Task: estimate the DFT (r2SCAN) result for ZrHfGe (space group I4/mmm, no. 139).
Answer: electrons per atom (filled shells, Ge 4p) 3.1 and band centre from the Fermi level (filled shells, Ge 4p) -2.79 eV

Task: estimate the DFT (r2SCAN) result for Ba2AmB2O6 (space group C2/m, no. 12).
Answer: electrons per atom (filled shells, Ba 5p) 5.9, band centre from the Fermi level (filled shells, Ba 5p) -14.66 eV, electrons per atom (filled shells, Am 6d) 1.0, band centre from the Fermi level (filled shells, Am 6d) -6.60 eV, electrons per atom (filled shells, Am 5f) 6.9 and band centre from the Fermi level (filled shells, Am 5f) -0.40 eV

Task: estimate the DFT (r2SCAN) result for In2Au2Sr (space group P4/nmm, no. 129).
Answer: electrons per atom (filled shells, Au 5d) 9.7, band centre from the Fermi level (filled shells, Au 5d) -4.82 eV, electrons per atom (filled shells, In 5s) 1.4, band centre from the Fermi level (filled shells, In 5s) -5.59 eV, electrons per atom (filled shells, In 5p) 2.5 and band centre from the Fermi level (filled shells, In 5p) -2.78 eV

Task: estimate the r2SCAN+rVV10 result for C15H12ClN5O (space group P2_1, no. 4).
Answer: electrons per atom (filled shells, C 2p) 2.8, band centre from the valence band top (filled shells, C 2p) -4.85 eV, electrons per atom (filled shells, H 1s) 0.7, band centre from the valence band top (filled shells, H 1s) -5.87 eV, electrons per atom (filled shells, O 2p) 4.7 and band centre from the valence band top (filled shells, O 2p) -3.44 eV

Task: estimate the DFT (r2SCAN) result for Ga4Sc3Ge2 (space group P-62m, no. 189).
Answer: electrons per atom (filled shells, Ge 4s) 1.3, band centre from the Fermi level (filled shells, Ge 4s) -9.35 eV, electrons per atom (filled shells, Ge 4p) 3.1 and band centre from the Fermi level (filled shells, Ge 4p) -3.51 eV

Q: What does DFT (r2SCAN) give for Cu2Fe7Y3 (space group R-3m, no. 166)?
A: The electrons per atom (filled shells, Y 4d) is 2.4, the band centre from the Fermi level (filled shells, Y 4d) is -2.07 eV, the electrons per atom (filled shells, Fe 3d) is 6.7, the band centre from the Fermi level (filled shells, Fe 3d) is -2.37 eV, the electrons per atom (filled shells, Cu 3d) is 9.7 and the band centre from the Fermi level (filled shells, Cu 3d) is -3.42 eV.

Q: What does DFT (r2SCAN) give for Zr4Ni3As8 (space group P-4m2)?
A: The electrons per atom (filled shells, Zr 4d) is 3.1, the band centre from the Fermi level (filled shells, Zr 4d) is -3.06 eV, the electrons per atom (filled shells, Ni 3d) is 8.9, the band centre from the Fermi level (filled shells, Ni 3d) is -2.17 eV, the electrons per atom (filled shells, As 4s) is 1.6 and the band centre from the Fermi level (filled shells, As 4s) is -11.73 eV.

Q: What does DFT (r2SCAN) give for InGdF6 (space group Fm-3m, no. 225)?
A: The electrons per atom (filled shells, In 5p) is 0.5, the band centre from the valence band top (filled shells, In 5p) is -2.72 eV, the electrons per atom (filled shells, F 2p) is 5.6 and the band centre from the valence band top (filled shells, F 2p) is -1.53 eV.

Task: estimate the r2SCAN+rVV10 result for Ce2CaRb2Se6 (space group C2/m, no. 12).
Answer: electrons per atom (filled shells, Rb 4p) 6.0, band centre from the valence band top (filled shells, Rb 4p) -10.03 eV, electrons per atom (filled shells, Ce 5d) 2.1, electrons per atom (filled shells, Ce 4f) 1.0, band centre from the valence band top (filled shells, Ce 4f) -0.39 eV and electrons per atom (filled shells, Se 4p) 4.7

Q: What does r2SCAN+U give for Li6Fe5O12 (space group C2)?
A: The electrons per atom (filled shells, Fe 3d) is 5.6, the band centre from the valence band top (filled shells, Fe 3d) is -5.90 eV, the electrons per atom (filled shells, O 2p) is 5.1 and the band centre from the valence band top (filled shells, O 2p) is -2.90 eV.

Q: What does DFT (r2SCAN) give for YLa3O6 (space group Ia-3, no. 206)?
A: The electrons per atom (filled shells, La 5d) is 1.2, the band centre from the valence band top (filled shells, La 5d) is -1.80 eV, the electrons per atom (filled shells, La 4f) is 0.2, the band centre from the valence band top (filled shells, La 4f) is -0.96 eV, the electrons per atom (filled shells, Y 4d) is 1.1 and the band centre from the valence band top (filled shells, Y 4d) is -1.78 eV.

Q: What does r2SCAN+rVV10 give for CoGd6Cl10 (space group P-1, no. 2)?
A: The electrons per atom (filled shells, Gd 5d) is 1.8, the band centre from the valence band top (filled shells, Gd 5d) is -3.37 eV, the electrons per atom (filled shells, Gd 4f) is 7.1, the band centre from the valence band top (filled shells, Gd 4f) is -6.05 eV, the electrons per atom (filled shells, Co 3d) is 7.7 and the band centre from the valence band top (filled shells, Co 3d) is -2.28 eV.

Q: What does r2SCAN+rVV10 give for BaB2Se4 (space group Cccm, no. 66)?
A: The electrons per atom (filled shells, Ba 5p) is 6.0, the band centre from the valence band top (filled shells, Ba 5p) is -12.54 eV, the electrons per atom (filled shells, B 2p) is 2.3, the electrons per atom (filled shells, Se 4p) is 4.5 and the band centre from the valence band top (filled shells, Se 4p) is -2.49 eV.

Task: estimate the r2SCAN+U result for Cs2PuO2Br4 (space group P21/c).
Answer: electrons per atom (filled shells, O 2p) 4.1, band centre from the valence band top (filled shells, O 2p) -3.74 eV, electrons per atom (filled shells, Br 4p) 5.5 and band centre from the valence band top (filled shells, Br 4p) -0.81 eV

Q: What does DFT (r2SCAN) give for Rh2Mg3P2 (space group Pbcm, no. 57)?
A: The electrons per atom (filled shells, Rh 4d) is 8.6, the band centre from the Fermi level (filled shells, Rh 4d) is -3.19 eV, the electrons per atom (filled shells, P 3p) is 4.2 and the band centre from the Fermi level (filled shells, P 3p) is -4.43 eV.

Task: estimate the r2SCAN+rVV10 result for C12H24N3O12Tb (space group R3, no. 146).
Answer: electrons per atom (filled shells, C 2p) 2.4, band centre from the valence band top (filled shells, C 2p) -4.76 eV, electrons per atom (filled shells, O 2p) 4.8 and band centre from the valence band top (filled shells, O 2p) -2.97 eV

Q: What does r2SCAN+rVV10 give for C20H40CoN4O12 (space group P-1)?
A: The electrons per atom (filled shells, N 2p) is 2.9, the band centre from the valence band top (filled shells, N 2p) is -5.83 eV, the electrons per atom (filled shells, H 1s) is 0.6, the band centre from the valence band top (filled shells, H 1s) is -6.97 eV, the electrons per atom (filled shells, Co 3d) is 7.2 and the band centre from the valence band top (filled shells, Co 3d) is -1.79 eV.

Q: What does DFT (r2SCAN) give for RhCoIO6 (space group P-31c, no. 163)?
A: The electrons per atom (filled shells, O 2p) is 4.8 and the band centre from the valence band top (filled shells, O 2p) is -4.29 eV.

Q: What does DFT (r2SCAN) give for GaZrY (space group I4/mmm, no. 139)?
A: The electrons per atom (filled shells, Y 4d) is 1.9, the band centre from the Fermi level (filled shells, Y 4d) is -1.50 eV, the electrons per atom (filled shells, Zr 4d) is 3.1, the band centre from the Fermi level (filled shells, Zr 4d) is -1.39 eV, the electrons per atom (filled shells, Ga 4s) is 1.2 and the band centre from the Fermi level (filled shells, Ga 4s) is -6.31 eV.

Task: estimate the DFT (r2SCAN) result for ThCr2Si2-type Co2LaSi2.
Answer: electrons per atom (filled shells, Si 3p) 2.9 and band centre from the Fermi level (filled shells, Si 3p) -3.31 eV

Q: What does DFT (r2SCAN) give for ZnIr5Sc2B2 (space group P4/mbm, no. 127)?
A: The electrons per atom (filled shells, B 2p) is 2.6 and the band centre from the Fermi level (filled shells, B 2p) is -5.26 eV.

Task: estimate the DFT (r2SCAN) result for LaFeIn5 (space group P4/mmm).
Answer: electrons per atom (filled shells, In 5s) 1.1, band centre from the Fermi level (filled shells, In 5s) -5.44 eV, electrons per atom (filled shells, In 5p) 1.9 and band centre from the Fermi level (filled shells, In 5p) -2.86 eV

Q: What does DFT (r2SCAN) give for GaIrHf2 (space group P2_1/m, no. 11)?
A: The electrons per atom (filled shells, Ga 4p) is 2.6 and the band centre from the Fermi level (filled shells, Ga 4p) is -2.90 eV.

Q: What does DFT (r2SCAN) give for Cd3AgK4F12 (space group Im-3m, no. 229)?
A: The electrons per atom (filled shells, F 2p) is 5.8 and the band centre from the valence band top (filled shells, F 2p) is -3.38 eV.

Q: What does r2SCAN+rVV10 give for C2H3AgN4 (space group C2/c, no. 15)?
A: The electrons per atom (filled shells, Ag 4d) is 9.8, the band centre from the valence band top (filled shells, Ag 4d) is -1.57 eV, the electrons per atom (filled shells, C 2p) is 2.8, the band centre from the valence band top (filled shells, C 2p) is -5.14 eV, the electrons per atom (filled shells, N 2p) is 3.3 and the band centre from the valence band top (filled shells, N 2p) is -4.54 eV.

Q: What does DFT (r2SCAN) give for YRb3Sb2O6 (space group P-3m1, no. 164)?
A: The electrons per atom (filled shells, Rb 4p) is 6.0, the band centre from the valence band top (filled shells, Rb 4p) is -9.72 eV, the electrons per atom (filled shells, Y 4d) is 1.3, the band centre from the valence band top (filled shells, Y 4d) is -2.68 eV, the electrons per atom (filled shells, Sb 5s) is 1.3 and the band centre from the valence band top (filled shells, Sb 5s) is -6.40 eV.

Q: What does DFT (r2SCAN) give for Ga3Pt5Sr (space group Cmcm, no. 63)?
A: The electrons per atom (filled shells, Pt 5d) is 9.0, the band centre from the Fermi level (filled shells, Pt 5d) is -3.28 eV, the electrons per atom (filled shells, Ga 4s) is 1.3, the band centre from the Fermi level (filled shells, Ga 4s) is -7.07 eV, the electrons per atom (filled shells, Ga 4p) is 2.3 and the band centre from the Fermi level (filled shells, Ga 4p) is -3.76 eV.

Q: What does r2SCAN+rVV10 give for Bi2Sn2Sr (space group P2_1/m, no. 11)?
A: The electrons per atom (filled shells, Sn 5s) is 1.6, the band centre from the Fermi level (filled shells, Sn 5s) is -6.83 eV, the electrons per atom (filled shells, Sn 5p) is 2.5, the electrons per atom (filled shells, Bi 6s) is 1.9, the band centre from the Fermi level (filled shells, Bi 6s) is -10.91 eV and the electrons per atom (filled shells, Bi 6p) is 3.6.

Q: What does r2SCAN+rVV10 give for La8NTe3S3 (space group R-3m, no. 166)?
A: The electrons per atom (filled shells, La 5d) is 2.0, the band centre from the Fermi level (filled shells, La 5d) is -2.54 eV, the electrons per atom (filled shells, La 4f) is 0.2, the band centre from the Fermi level (filled shells, La 4f) is -2.38 eV, the electrons per atom (filled shells, N 2p) is 3.9 and the band centre from the Fermi level (filled shells, N 2p) is -3.28 eV.

Q: What does DFT (r2SCAN) give for RhLaC2 (space group Amm2, no. 38)?
A: The electrons per atom (filled shells, C 2p) is 3.1 and the band centre from the Fermi level (filled shells, C 2p) is -4.93 eV.

Task: estimate the r2SCAN+U result for RuNiSbO6 (space group P-31c, no. 163).
Answer: electrons per atom (filled shells, Ni 3d) 8.2, band centre from the valence band top (filled shells, Ni 3d) -3.07 eV, electrons per atom (filled shells, Ru 4d) 5.6, band centre from the valence band top (filled shells, Ru 4d) -4.12 eV, electrons per atom (filled shells, Sb 5s) 0.7 and band centre from the valence band top (filled shells, Sb 5s) -8.28 eV

Q: What does DFT (r2SCAN) give for InMn2Ti3 (space group P4/mmm, no. 123)?
A: The electrons per atom (filled shells, In 5p) is 2.6 and the band centre from the Fermi level (filled shells, In 5p) is -3.20 eV.